Calculations on a Ga atom (neighbours O at 1.90, 1.94, 1.99 and 2.03 Å; nearest metal In at 3.03 Å; 1.85 Å from the defect) with the most spin in its sphere at an O vacancy (charge +1; the missing O was bonded to 2 Ga; nearest metals Ga at 1.9 Å, Ga at 2.4 Å, Zn at 2.7 Å, Ga at 2.9 Å and Zn at 3.0 Å) in a-In–Ga–Zn–O with cation ratio In:Ga:Zn = 1:4:1 with LAK on r²SCAN geometries (remark: not checked against measurements; a learned potential made the glass; the isotropic part lacks core polarization; this form is never the stable one in HSE06) yield an A_iso(⁶⁹Ga) of 2524 MHz, a smallest-magnitude principal value of the ⁶⁹Ga hyperfine tensor of 2460 MHz, a principal value of A(⁶⁹Ga) with the second-largest magnitude of 2464 MHz and a ⁶⁹Ga hyperfine tensor eigenvalue of greatest magnitude of 2649 MHz. With HSE06+rVV10 on r²SCAN+rVV10 geometries, we obtain for Ir adatom on freestanding h-BN monolayer with a B vacancy, biaxially stretched by 2% (adsorbed state, 71-atom supercell of the sheet) a highest occupied molecular orbital (HOMO) energy with respect to the vacuum on the atom's side of the sheet of -5.68 eV and an energy of the lowest unoccupied state referenced to the atom-side vacuum level of -2.32 eV. Calculations on interstitial Co in ZrO2 in P42/nmc with r2SCAN yield a Bader charge on Co for defect charge state q = +7 of 1.70 e, a Bader charge on Co for defect charge state q = +6 of 1.58 e, a Bader charge on Co for defect charge state q = +5 of 1.36 e, a Bader charge on Co for defect charge state q = +3 of 1.35 e, a Bader charge on Co for defect charge state q = +2 of 1.21 e and a Bader charge on Co for defect charge state q = +1 of 0.86 e. With PW6B95-D3(BJ)//ωB97X-D3(BJ), we obtain for MoF6 + Al(N(CH3)2)3 → Mo(N(CH3)2)F5 + Al(N(CH3)2)2F (ligand exchange, gas phase) (remark: not checked against measurements) a H(TS) − ΣH(isolated starting reactants) at 298 K for step 2 of 2 on the singlet path of -130.4 kJ/mol. Calculations on a (001)-oriented SrNbO3/P4mm-PbZr0.5Ti0.5O3/SrNbO3 heterostructure with NbO2-terminated electrodes under short-circuit boundary conditions (17 cation planes thick, ending in PbO, ordered alloy, cubic perovskite SrNbO3 strained to fit the film, abrupt single-domain model) with r²SCAN+rVV10 (remark: not checked against measurements) yield a min. principal electrode strain for lattice matching to the film (tensile > 0) of -0.9 % and a maximum in-plane principal strain applied to the electrode to match the film (positive for tension) of -0.9 %. With r²SCAN+rVV10, we obtain for wurtzite AlN with In on 8.33% of the cation sites ((0001) film at 0% biaxial strain, one quasi-random Al44In4N48 cell) (remark: this method missed its lab check) a thickness coupling coefficient kt² of 6.3 %. Calculations on Zn on Ga's site in InGaZnO4 in P2/m (Ga and Zn ordered in rows, charge +1, spin 1, about Cs symmetry, nucleus: In with 6 O at 2.14 to 2.24 Å, 3.28 Å from the atom with the most spin, mean of 2 alike) with PBEsol on HSE06 geometries (remark: the isotropic part lacks core polarization) yield a ¹¹⁵In isotropic hyperfine constant of -20.5 MHz and a ¹¹⁵In anisotropic HF coupling A_aniso (A∥ = A_iso + 2A_aniso) of 0.35 MHz. With r²SCAN+rVV10, we obtain for a single Mo atom adsorbed on clean InP(110) (reacted surface configurations included) (remark: this method missed its lab check; it reacts with the surface, and a lower structure may well be missing) an adsorption energy relative to the isolated gas-phase atom (positive = exothermic) of 3.45 eV. Calculations on tetragonal (P42/nmc) Hf0.5Zr0.5O2 with Ce on 37.5% of the cation sites (stress-free, one quasi-random Ce12Hf10Zr10O64 cell) with PBEsol (remark: the same calculation in r2SCAN+rVV10 missed its lab check) yield an energy relative to the antipolar Pbca phase of -29.1 meV per formula unit. With PBEsol (partly with r²SCAN force constants) + T-matrix and Boltzmann transport, we obtain for Au on C's site in 4H-SiC in P63mc (4H polytype, hexagonal (h) C site, charge +1, no free-carrier scattering, averaged over directions) (remark: the same calculation in r2SCAN missed its lab check on dopants that give free carriers; the defect's scattering is probably a little low; from a small supercell, whose images affect the defect strongly) a lattice thermal conductivity at 300 K for a defect concentration of 1 × 10¹⁷ cm⁻³ of 416 W/(m·K), a lattice thermal conductivity κL (300 K, 1e18 defects/cm³) of 384 W/(m·K), a lattice thermal conductivity κl (300 K, 1e19 defects/cm³) of 253 W/(m·K) and a kph (300 K, defect conc. 1e20 cm⁻³) of 81.8 W/(m·K). With HSE06, we obtain for a N interstitial defect in α-quartz silicon dioxide in P3221, No. 154 (charge-state-specific ground-state geometry) (remark: the supercell may bias an open shell's anisotropy; a doubtful electronic state; not checked against measurements) a thermodynamic transition level ε(+1/0) relative to the valence band maximum at a hydrostatic volumetric strain of -1.5% of 2.300 eV, a thermodynamic transition level ε(+1/0) relative to the valence band maximum at a hydrostatic volumetric strain of +1.5% of 2.281 eV, a defect level E(+1/0) − Ev, (001) biaxial strain of -2% of 2.334 eV, a defect level E(+1/0) − Ev, (001) biaxial strain of +2% of 2.247 eV, a CTL (+1/0) from the valence band edge at -1% strain, [100] uniaxial loading, most favourable orientation of 2.294 eV and a CTL (+1/0) from the valence band edge at +1% strain, [100] uniaxial loading, most favourable orientation of 2.266 eV. Calculations on SiCl2/NH-terminated TiN(111), NH filling the next N layer (not dissociated, surface concentration 1.08E14 cm-2) with r²SCAN+rVV10 (remark: not checked against measurements; an idealized termination) yield an adsorption energy, defined as E(adsorbate/surface) − E(surface) − E(free adsorbate) of -2.51 eV. With ωB97M(2)//PBE0-D3(BJ), we obtain for the gas-phase reaction GeMe(OMe)3 → Ge(OMe)3 + Me a bond strength as the dissociation enthalpy at T = 298 K of 345.4 kJ/mol. Calculations on neutral aqueous hydrolysis of Ge(OH)3–SnH3 (a cluster mimicking GeSn) at the Ge–Sn bond (in neat water with 3 additional explicit waters, associative route) with r²SCAN-D4/SMD//B3LYP-D4 (remark: this method missed its lab check; in ωB97M-V/SMD it lies below a neighboring minimum, so is no barrier from that side) yield a Gibbs activation energy ΔG‡ of TS1 measured from the separate reactants (2 H transfers with formation of the Ge-O bond, 25 °C) of 66.6 kJ/mol. With r²SCAN+rVV10, we obtain for a nonpolar o-phase (Pbcn) HfO2 (011) film with 12 layers of metal ions and vacuum on both sides (hkl relative to a 4.9 Å × 5.7 Å × 5.2 Å cell, unpassivated) (remark: not checked against measurements) a mean surface M–(μ_2-O) bond distance of 1.97 Å, a ⟨q_Bader⟩ of surface O_2c of -1.25 e, a mean surface M–(μ_3-O) bond distance of 2.06 Å and a ⟨q_Bader⟩ of surface O_3c of -1.31 e. With HSE06, we obtain for a Te-for-O substitution in beta-gallia in C2/m, No. 12 (3-fold Ga-coordinated O site, mean distance 1.91 Å, total magnetic moment 0 μB for q = +4 and 1 μB for q = +3) (remark: the same atoms are lower as another defect; a lower electronic state was found; one charge is never the lowest (negative U); one vibration describes it poorly; the host also self-traps holes; from an extrapolated curve; such barriers missed their lab check, and real ones can be far lower) an Eb (Marcus), hole capture, q = +3 of 0.00 eV. With RPBE//rev-vdW-DF2, we obtain for cleavage of CH2NC* into CH2* and CN* on δ-Ni2Si(100) terminated by Ni (axis convention b < a < c) (remark: not checked against measurements) a ΔrE for separately adsorbed species of -0.28 eV. Calculations on the Si-terminated tetragonal WSi2(112) surface with one Si atom at 2.5 Å depth replaced by C with r²SCAN+rVV10 on rescaled rev-vdW-DF2 geometries (remark: the same calculation in rev-vdW-DF2 missed its lab check on pure metals) yield a substitution energy of C for Si (C referenced to gas-phase CH4 minus 2 H2, Si to solid Si) of 3.69 eV and a segregation energy relative to the equivalent site 4.4 Å below the surface (negative if this site is favored) of -1.21 eV. With r²SCAN+rVV10, we obtain for Pca2_1 HfO2:Si with 6.25% Si on the cation sublattice and 3.12% uncompensated O vacancies on the O sublattice (unstressed, disorder represented by a single Hf30Si2O62 quasirandom cell) a mean qB(Si) of 3.31 e, a mean qB(Hf) of 2.64 e and a mean qB(O) of -1.39 e. Calculations on I/NiSi(010) (atomic adlayer, Ni/Si-terminated surface, b < a < c) (1.16 nm² surface supercell) with RPBE//rev-vdW-DF2 (remark: not checked against measurements) yield a mean energy of formation per adsorbate from I2(g) at 6.1 per nm² of -0.96 eV, a mean energy of formation per adsorbate from I2(g) at 6.9 per nm² of -0.79 eV and a mean energy of formation per adsorbate from I2(g) at 7.8 per nm² of -0.69 eV. Calculations on a free-standing (101) film of 6 cation layers cut from tetragonal (P42/nmc) HfO2 (indexed on a 3.6 × 3.6 × 5.2 Å cell, bare, doped with 2 La for Hf and 1 O vacancy per 45 Å² cell, dopants in the outermost cation layer) with LDA on r²SCAN+rVV10 geometries (remark: not checked against measurements; the doped film is only metastable) yield a La solution energy with hexagonal La2O3 as reactant and monoclinic HfO2 as product of -1.198 eV per La and a dopant-induced shift in the vacuum-level step ΔE_vac (dopant side minus far side) of -0.54 eV. Calculations on wurtzite AlN with Sr on 4.17% of the cation sites and Ge on 4.17% of the cation sites (stress-free, one quasi-random Al44Sr2Ge2N48 cell) with r²SCAN+rVV10 yield an Al effective coordination number of 4.0, a mean bond length at Al sites of 1.896 Å, a Sr effective coordination number of 4.0, a mean bond length at Sr sites of 2.336 Å, a Ge effective coordination number of 4.0 and a mean bond length at Ge sites of 1.877 Å. Calculations on the reaction MoOF4 → MoOF3* + F* on amorphous Si3N4 with 4.3×10¹⁴ cm⁻² NH2 and 4.3×10¹⁴ cm⁻² NH (1.16 nm² surface unit cell) with optB88-vdW//r²SCAN+rVV10 (remark: r2SCAN+rVV10 missed its lab check on barriers; its edge-sharing tetrahedra may be unusually reactive; one patch of a glass that a learned potential made; the slab has a lower form) yield an ETS relative to the separated reactants of -0.43 eV. Calculations on the clean (10-10) surface of AlN following HBr adsorption to a coverage of 9.7 molecules/nm² (surface unit cell of 0.93 nm²) with r²SCAN+rVV10 (remark: a rebuilt layer, which a real surface needn't reach) yield a mean net atomic charge (Bader) before modification, surface Al that gains 1 added Br neighbours of 2.43 e, a final-state mean Bader charge of surface aluminum bonded to 1 added Br of 2.48 e, an average backbond length to N before the modification for surface Al bound to 1 of the added Br (intact backbonds only) of 1.810 Å and a post-modification average Al–N back-bond distance (unbroken bonds) at surface Al sites with 1 added Br of 1.890 Å. Calculations on the reaction Al(CH3CH(CH2)CH3)(hfac)* → Al(CH3CH(CH2)CH3)* + hfac* on Al-terminated θ-CuAl2(001) (hfac: hexafluoroacetylacetonate) with rev-vdW-DF2 (remark: this method puts whole depositions too far uphill; the surface itself rearranges) yield a ΔrE for separately adsorbed species of 0.45 eV. Calculations on the mean line of the regular Al atoms inside the amorphous Al2O3 in a stack of monolayer WSe2 capped with amorphous Al2O3 with PBEsol on HSE06+D3(BJ) geometries (remark: one small model of the interface; the frozen core made Al's shifts 12% off in test molecules) yield a standard deviation of the initial-state Al 2p core-level shift across atoms of 0.36 eV. Calculations on a Zn atom (bonded to 4 O at 1.93 to 2.08 Å) in a-In–Ga–Zn–O with cation ratio In:Ga:Zn = 2:1:2 (pristine structure from quench run 4) with LAK on r²SCAN geometries (remark: such values missed their lab check; a learned potential made the glass; the sign means little, as η is near 1) yield an electric quadrupole interaction constant C_Q(⁶⁷Zn) of 23.2 MHz. Calculations on the reaction [Hg(NH3)3(H2O)2]²⁺ + NH3 ⇌ [Hg(NH3)4]²⁺ + 2 H2O in aqueous solution with ωB97M-V/SMD//B3LYP-D4 with 12 explicit outer waters (remark: this method missed its lab check; the method's mean absolute error on like measurements is 1.8 log units) yield a decadic logarithm of the complexation constant at 25 °C of 2.2 and a standard Gibbs free energy change for the reaction at 25 °C of -12.3 kJ/mol. Calculations on the gas-phase reaction Ti(NEtMe)4 → TiH(NEtMe)3 + MeN=CHMe with transition-state theory on ωB97M(2)//PBE0-D3(BJ) (remark: not checked against measurements) yield a log10[k∞(200 °C)/s⁻¹] of -8.0, a log10[k∞(300 °C)/s⁻¹] of -4.4 and a log10[k∞(400 °C)/s⁻¹] of -1.9. Calculations on the gas-phase reaction Ni(EtCp)2 + H2O → Ni(EtCp)(OH) + EtCpH with r²SCAN-D4//PBE0-D3(BJ) (remark: not checked against measurements) yield a ΔH_rxn at 298 K of 97.9 kJ/mol. Calculations on an O atom (bonded to 3 In and 1 Ga; 3.64 Å from the defect) at an O vacancy (charge 0; the missing O was bonded to 2 In and 1 Ga; nearest metals In at 1.5 Å, In at 1.6 Å, Ga at 2.9 Å, Ga at 3.1 Å and In at 3.4 Å) in a-In–Ga–Zn–O with cation ratio In:Ga:Zn = 3:1:2 with LAK on r²SCAN geometries (remark: such values missed their lab check; a learned potential made the glass; it may ionize in a larger cell; includes a lasting rearrangement of the glass) yield a NQCC C_Q for ¹⁷O of 2.31 MHz. Calculations on ferroelectric orthorhombic (Pca2_1) Hf0.5Zr0.5O2(111) sandwiched between short-circuited Rh(111) electrodes (6 cation planes thick, ordered alloy, fcc Rh strained to fit the film, abrupt single-domain model, polarization counted from cubic fluorite, polarized from bottom to top, with one O vacancy in the outermost layer at the top interface, one per 45 Å², neutral cell, planes counted from the interface that the polarization points away from) with r²SCAN+rVV10 (remark: not checked against measurements) yield a g(EF) for cation layer 1 of 0.051 per eV per cation, a g(EF) for cation layer 2 of 0.0030 per eV per cation, a g(EF) for cation layer 3 of 0.00015 per eV per cation, a g(EF) for cation layer 4 of 0.00022 per eV per cation, a g(EF) for cation layer 5 of 0.0053 per eV per cation and a g(EF) for cation layer 6 of 0.092 per eV per cation.